Computed values

Compound	Symmetry	Case	Method	Remark	Result
Rb₈I₃Br₄	C2/m, monoclinic	-	r²SCAN+rVV10	-	net magnetic moment μ 0.00 μB per atom
TiN(001) on AlPO4(10−12) (berlinite structure)	-	-	r²SCAN+rVV10	this method failed a lab check: a work of adhesion's change between two substrates	interfacial cleavage energy 0.54 J/m²; work of adhesion (capped at twice the metal surface energy) 0.54 J/m²; equilibrium wetting angle θeq 134 degrees
NaLiB2N2H10	P-1	P on N's site, site 2i at 0.11 0.76 0.14, in equilibrium with the phases into which the crystal would decompose	r²SCAN with HSE06 band edges	-	energy of defect formation with the Fermi level at the gap centre 0.48 eV
Ba₄Pt	Cmce, orthorhombic	-	r²SCAN+rVV10	-	electron occupation of the 5p subshell per barium atom 6.0; occupied Ba 5p band centre relative to EF -14.49 eV; electron occupation of the 5d subshell per platinum atom 9.5; occupied Pt 5d band centre relative to EF -3.21 eV
melilite-type Ba₂ZnGe₂OS₆	-	holes	HSE06 + SOC	-	(PF/τ)_max (900 K) 18 ×10¹⁰ W/(m K² s)
Mn₂Ir	Pnma, orthorhombic	-	r2SCAN	-	E_hull 14 meV atom⁻¹
CrNi₁₅Sb₄	P4/mmm, tetragonal	-	r²SCAN + SOC	-	MAE/V -0.065 MJ/m³; magnetic anisotropy ΔE -0.10 meV per magnetic atom
CaAl2Si2-type BaCd₂As₂	-	-	HSE06 + SOC	-	undoped Seebeck coefficient at 600 K in the density-of-states scattering model -644 uV/K; undoped Seebeck coefficient at 900 K in the density-of-states scattering model -446 uV/K
rhombohedral LaAlO₃	R-3c, rhombohedral	Mg–vacancy defect pair (MgAl–VAl)	HSE06	a level of Mg_Al–v_Al may be missing; shallow levels aren't counted	lowest stable charge state -4 e
AgIn₂PSe₂	I-4m2, tetragonal	-	r²SCAN+rVV10	-	root-mean-square displacement of selenium along the c axis at 298 K 0.132 Å; √⟨u_⊥c²⟩ of Se at 298 K 0.155 Å
HgC₄N₂H₄Cl₂	C2/m, monoclinic	-	r²SCAN+rVV10	-	Vzz(Hg) -8.96 ×10²¹ V/m²; (Vxx − Vyy)/Vzz at the Hg site 0.13; absolute value of the nuclear quadrupole coupling constant of mercury 83.9 MHz; highest-frequency Hg NQR line 42.1 MHz; Vzz(C) 3.55 ×10²¹ V/m²
MgHgSe₂	Pmn2₁, orthorhombic	-	r²SCAN+rVV10	-	Vzz(Hg) -1.21 ×10²¹ V/m²; (Vxx − Vyy)/Vzz at the Hg site 0.73
Cu₂Au₄Zn	I4/mmm, tetragonal	-	r2SCAN	-	Vzz(Au) 17.4 ×10²¹ V/m²; (Vxx − Vyy)/Vzz at the Au site 0.50
Ca2HfO4	Pbam	Ca on Hf's site	r²SCAN with HSE06 band edges	further charges may be stable	zero-phonon line for electron capture in charge state -1 3.82 eV; reorganization energy for electron capture by the q = -1 defect 0.89 eV; lower-bound estimate of the Huang–Rhys parameter S for electron trapping in charge state -1 15.9; classical barrier for nonradiative electron capture in the -1 charge state 2.43 eV; emission peak energy for radiative electron capture in charge state -1 2.93 eV; emission linewidth at 300 K for electron capture by the -1 charge state 0.59 eV
Zr₆Pt₂C	P2₁/c, monoclinic	-	r2SCAN	-	Vzz(Pt) 27.6 ×10²¹ V/m²; (Vxx − Vyy)/Vzz at the Pt site 0.33
Bi₂S₃(100) on LaOF(100)	-	-	r²SCAN+rVV10 with HSE06 band edges	this method missed its lab check	conduction band offset of Bi₂S₃ with respect to LaOF -3.92 eV